Crystal  Space group  Case  Theory  Result  experiment
BaAu2Sn  R-3m  -  rev-vdW-DF2  density of states N(E) averaged over approximately E_F ± 0.2 eV 0.471 states/eV per atom; average v_F 6.714 10⁵ m/s  -
CuAl  P42/mmc  on the lattice of AgAl  LDA  density of states N(E) averaged over approximately E_F ± 0.2 eV 0.309 states/eV per atom  -
C16 Zr2Ni  I4/mcm  +1.5% uniaxial strain along [110]  r2SCAN  density of states N(E) averaged over approximately E_F ± 0.2 eV 0.938 states/eV per atom; strain energy 0.333 meV atom⁻¹; tension-positive uniaxial stress 0.314 GPa  -
Rh3Ir  Pm-3m  -  LDA  density of states N(E) averaged over approximately E_F ± 0.2 eV 1.257 states/eV per atom; average v_F 5.130 10⁵ m/s  -
Ti2GaN (titanium gallium nitride)  R-3m  +2.25% shear strain between [1-100] and [0001]  AM05  density of states N(E) averaged over approximately E_F ± 0.2 eV 0.421 states/eV per atom; average v_F 3.341 10⁵ m/s; strain energy 2.106 meV atom⁻¹; shear stress σ_s 2.417 GPa  -
D019 Fe3Sn  P63/mmc  -  PBEsol  density of states N(E) averaged over approximately E_F ± 0.2 eV 0.643 states/eV per atom; spin polarization near E_F -8.10 %; maximum site-projected spin moment 2.240 μ_B  ordered moment = 2.27 μB (D0_19, for Fe, 77 K)
intermetallic IrRh2  Immm  -  MS2  density of states N(E) averaged over approximately E_F ± 0.2 eV 1.057 states/eV per atom; average v_F 5.060 10⁵ m/s  -
Sn3CuO4  Amm2  -  LAK  density of states N(E) averaged over approximately E_F ± 0.2 eV 0.238 states/eV per atom  -